DFT results

crystal  space group  functional  remark  computed bandgap [eV]
ordered Ba0.2Ca0.8Te  R-3m  DFT-HSE06  -  1.91
CaBiO2Cl  P21/m  DFT-HSE06  -  4.54
Ba2VReO8  I-4  GW (G₀W₀@r2SCAN)  -  4.24
Pb3NdAlTi3O12  R3c  DFT-HSE06  4f levels left out  2.91